Formula & Symmetry & Case & Theory & Remark & Result \\
\hline
diamond cubic Si & Fd-3m & interstitial Pt, charge +1, spin 1/2, about C2h symmetry, nucleus: Si with 4 Si at 2.32 to 2.58 Å and 1 Pt at 2.39 Å, with the most spin, mean of 2 alike & HSE06 & probably depends on the cell's size; the isotropic part lacks core polarization & ²⁹Si a_iso -14.7 MHz; ²⁹Si dipolar hyperfine coupling T (A∥ = a_iso + 2T) -14.8 MHz \\
Cl at the Σ7 (321) symmetric tilt boundary with a [-111] tilt axis in bcc molybdenum & - & interstitial solute, 2.69×10¹⁴ atoms/cm² & r2SCAN & - & nearest-neighbour Cl–Mo spacing (minimum) 2.36 Å; net Bader charge of the Cl solute atom -0.93 e; expansion normal to the boundary relative to the clean boundary 0.37 Å \\
Si₄O₅N₂ in non-crystalline form & - & one NH3 molecule, bottleneck of one cell, ring = 6 Si + 1 N + 5 O, d(bottleneck center–nearest atom) = 1.67 Å in the unperturbed host, guest–host d_min = 1.78 Å for H···O & rev-vdW-DF2 on r2SCAN+rVV10 geometries & not checked against measurements; a learned potential made the glass & gas permeation barrier, taken as the maximum insertion energy along the easiest path through the glass with respect to the free gas 0.94 eV; percolation barrier for diffusion through the glass, measured from the deepest site 1.86 eV \\
amorphous MoO₃ surface (4.1 OH nm⁻²) representing the native oxide on Mo relative to the amorphous HfO₂ surface (6.7 OH nm⁻²) & - & initial uptake of MoO2Cl2 after the inhibitor butanethiol (100 Pa; a full layer wherever it stays), at 10 Pa precursor & transition-state theory on r2SCAN+rVV10 (no better than guessing on published processes) & this method missed its lab check on sticking probabilities; first steps on ideal surfaces, not a film's selectivity; one patch of a glass that a learned potential made; the limits are for a further step that takes 1 s or no time; this approach missed its lab check on selectivity & lower limit of log10 of the uptake rate on oxidized Mo over that on HfO₂ at 250 °C -5.7; upper limit of log10 of the uptake rate on oxidised Mo over that on HfO₂ at 250 °C 2.5 \\
otherwise hydrogen-covered germanium (110) surface & - & reaction SiH2Cl2(g) → SiH2Cl* + Cl* (dissociative adsorption) at two bonded surface atoms (bare Ge and bare Ge), 1.36 nm² slab cell & transition-state theory on r2SCAN+rVV10 & this method missed its lab check on barriers & log10 of the gas-surface reaction rate in s⁻¹ per free site at a reactant gas pressure of 1 Torr and 300 °C -0.1; log10 of the gas-surface reaction rate in s⁻¹ per free site at a reactant gas pressure of 1 Torr and 400 °C 0.1; log10 of the gas-surface reaction rate in s⁻¹ per free site at a reactant gas pressure of 1 Torr and 500 °C 0.2; log10[k(300 °C)/s⁻¹], starting from the adsorbed state 8.0; log10[k(400 °C)/s⁻¹], starting from the adsorbed state 8.5; log10[k(500 °C)/s⁻¹], starting from the adsorbed state 8.9 \\
a-InGaZnO (In:Ga:Zn = 1:3:6) & - & O atom (neighbours Ga at 1.84 Å (which has 4 O), Zn at 1.93 Å (4 O), Zn at 1.97 Å (4 O), Zn at 2.39 Å (5 O)), sample 1, generated by quenching, no defect introduced, smeared by 1 eV, energy axis anchored to the peak position measured for ZnO & r2SCAN with half a core hole & such values missed their lab check; a learned potential made the glass & photon energy at which the O K-edge absorption cross section first reaches 0.25 Mb 532.53 eV; centre of gravity of the oxygen K-edge X-ray absorption spectrum over 528–548 eV 538.85 eV; position of the 1st of 2 absorption peaks at the O K edge 535.3 eV; O K-edge photoabsorption peak location (no. 2 of 2) 537.9 eV \\
gaseous Ir(cod) & - & name: (1,5-cyclooctadiene)iridium & ωB97M-V without VV10//ωB97X-D3(BJ) & not checked against measurements & rotationally averaged electronic polarisability in the static limit 18.9 Å3 \\
gaseous SiMe2(NEt2) & - & name: (diethylamido)dimethylsilicon & ωB97M-V//ωB97X-D3(BJ) & - & Si 3p AO contribution to the excess-electron MO (optimized anion) 60 %; Si 3s AO contribution to the excess-electron MO (optimized anion) 20 %; H 1s AO contribution to the excess-electron MO (optimized anion) 7 %; C 2p AO contribution to the excess-electron MO (optimized anion) 7 %; RMS orbital radius of the additional electron in the relaxed negative ion 1.9 Å \\
amorphous Ga2O3 & - & O atom (of a hydroxyl; neighbours Ga at 1.97 Å (which has 5 O), Ga at 2.14 Å (5 O), Ga at 2.16 Å (4 O); H at 1.001 Å; 1.0 Å from the defect) at interstitial H (charge -1; as a hydroxyl; nearest metals Ga at 2.6 Å, Ga at 2.6 Å, Ga at 2.8 Å, Ga at 2.8 Å and Ga at 2.9 Å) & LAK on r2SCAN geometries & such values missed their lab check; a learned potential made the glass; metals trap two of the electrons, and in HSE06 such forms are almost never as stable as charge +1; the sign means little, as η is near 1 & oxygen-17 quadrupolar coupling C_Q -3.99 MHz; electric-field-gradient (EFG) asymmetry η 0.88 \\
α-GeTe & R3m & interstitial Ti, with the pure elements as reservoirs & r2SCAN+rVV10 with HSE06 band edges & a lower state may be missing; not checked against measurements & formation energy with the Fermi level at midgap 0.40 eV; lowest-formation-energy charge state at midgap 2 e \\
monoclinic HfO2 & P21/c & interstitial Al, with the pure elements as reservoirs & r2SCAN with HSE06 band edges & a lower state may be missing; an unsure finite-size correction; not checked against measurements & formation energy with the Fermi level at midgap -0.38 eV; lowest-formation-energy charge state at midgap 3 e \\
boron nitride & F-43m, No. 216 & shear plane (111), shear direction [11-2], remaining stresses zero & r2SCAN & - & lowest phonon frequency at 30.6% shear strain (small-supercell wavevectors, translational modes excluded, negative if imaginary) 13.96 THz \\